Calculated properties

Pb4Bi2S7 (space group R-3m); r2SCAN+rVV10 shifted to the HSE06 gap; real part of the refractive index at 589 nm with the electric field perpendicular to c 4.67; n_c(589 nm) 4.66
Ag2HgF8 (space group P4/mcc); r2SCAN shifted to the HSE06 gap; real part of the refractive index at 589 nm with the electric field perpendicular to c 1.84; n_c(589 nm) 2.06
Tl2HgVCl6 (space group I4/m); r2SCAN+U+rVV10 shifted to the HSE06 gap; real part of the refractive index at 589 nm with the electric field perpendicular to c 2.42; n_c(589 nm) 2.09
Ba3FeUSe6 (space group R-3c); r2SCAN+rVV10 shifted to the HSE06 gap; real part of the refractive index at 589 nm with the electric field perpendicular to c 2.60; n_c(589 nm) 3.64
ScNpBr6 (space group C2/m); r2SCAN+rVV10 shifted to the HSE06 gap; real part of the refractive index for E ∥ b at 589 nm 1.94; principal refractive index at 589 nm (axis inclined 28° to c) 2.07; 589 nm refractive index along an indicatrix axis inclined at 45° to a 2.13
Tl3Bi2PuSe6 (space group C2/m); r2SCAN+rVV10 shifted to the HSE06 gap; real part of the refractive index for E ∥ b at 589 nm 3.83; refractive index along the a axis at 589 nm 3.83; RI (λ = 589 nm, ⊥ ab plane) 3.89
C11H11N3O (space group P-1); r2SCAN+rVV10 shifted to the HSE06 gap; principal refractive index at 589 nm (axis inclined 41° to c) 1.63; principal refractive index at 589 nm (axis inclined 49° to c) 1.83; 589 nm refractive index along an indicatrix axis inclined at 15° to a 1.92
Tl2CuI2F2 (space group P-1); r2SCAN+rVV10 shifted to the HSE06 gap; RI at 589 nm (vibration direction 42° from b) 2.33; 589 nm refractive index along an indicatrix axis inclined at 50° to a 2.55; principal refractive index at 589 nm (axis inclined 38° to c) 3.77
LiMnH4P4O14 (space group P-1); r2SCAN+U+rVV10 shifted to the HSE06 gap; RI at 589 nm (vibration direction 55° from b) 1.58; 589 nm refractive index along an indicatrix axis inclined at 30° to a 1.66; principal refractive index at 589 nm (axis inclined 27° to c) 1.67
CsK2Sb2Br9 (space group P-3m1); r2SCAN+rVV10 shifted to the HSE06 gap; real part of the refractive index at 589 nm with the electric field perpendicular to c 2.46; n_c(589 nm) 2.50
FrAuPo (space group Pmma); r2SCAN shifted to the HSE06 gap + spin-orbit coupling; refractive index along the a axis at 589 nm 3.72; real part of the refractive index for E ∥ b at 589 nm 2.40; n_c(589 nm) 4.17
BaCeAgSe3 (space group Cmcm); r2SCAN+rVV10 shifted to the HSE06 gap; refractive index along the a axis at 589 nm 2.49; real part of the refractive index for E ∥ b at 589 nm 2.42; n_c(589 nm) 2.46
La5O4F7 (space group C2); r2SCAN shifted to the HSE06 gap; n_c(589 nm) 1.77; real part of the refractive index for E ∥ b at 589 nm 1.79; refractive index along the a axis at 589 nm 1.80
C14H14N4O7 (space group P21); r2SCAN+rVV10 shifted to the HSE06 gap; refractive index along the a axis at 589 nm 1.56; n_c(589 nm) 1.96; real part of the refractive index for E ∥ b at 589 nm 2.22
K3NdAs2S8 (space group C2/c); r2SCAN+rVV10 shifted to the HSE06 gap; 589 nm refractive index along an indicatrix axis inclined at 30° to a 2.14; principal refractive index at 589 nm (axis inclined 57° to c) 2.21; real part of the refractive index for E ∥ b at 589 nm 2.26
NiCrO3 (space group P-1); r2SCAN+U shifted to the HSE06 gap; RI at 589 nm (vibration direction 65° from b) 2.61; RI at 589 nm (vibration direction 27° from b) 3.43; principal refractive index at 589 nm (axis inclined 21° to c) 4.60
MgCuP (space group P63mc); r2SCAN shifted to the HSE06 gap; real part of the refractive index at 589 nm with the electric field perpendicular to c 4.03; n_c(589 nm) 4.44
AgBS2 (space group I-42d); r2SCAN shifted to the HSE06 gap; real part of the refractive index at 589 nm with the electric field perpendicular to c 2.76; n_c(589 nm) 2.65
SrMn3O6 (space group Cc); r2SCAN+U shifted to the HSE06 gap; real part of the refractive index for E ∥ b at 589 nm 2.33; principal refractive index at 589 nm (axis inclined 37° to c) 2.59; 589 nm refractive index along an indicatrix axis inclined at 34° to a 2.88
RbLiSnAs2 (space group C2/m); r2SCAN+rVV10 shifted to the HSE06 gap; principal refractive index at 589 nm (axis inclined 15° to c) 2.91; real part of the refractive index for E ∥ b at 589 nm 2.97; 589 nm refractive index along an indicatrix axis inclined at 25° to a 3.19
Rb4Th2(P2Se6)3 (space group P-1); r2SCAN+rVV10 shifted to the HSE06 gap; RI at 589 nm (vibration direction 39° from b) 2.64; principal refractive index at 589 nm (axis inclined 11° to c) 2.74; 589 nm refractive index along an indicatrix axis inclined at 43° to a 2.88
K4SiSe4 (space group P42/nmc); r2SCAN+rVV10 shifted to the HSE06 gap; real part of the refractive index at 589 nm with the electric field perpendicular to c 2.05; n_c(589 nm) 2.03
Fr2LiRh3F12 (space group R-3m); r2SCAN shifted to the HSE06 gap; real part of the refractive index at 589 nm with the electric field perpendicular to c 1.81; n_c(589 nm) 1.72
C10H16N2O8 (space group P-1); r2SCAN+rVV10 shifted to the HSE06 gap; RI at 589 nm (vibration direction 7° from b) 1.50; 589 nm refractive index along an indicatrix axis inclined at 11° to a 1.65; refractive index approximately perpendicular to (001) at a wavelength of 589 nm 1.92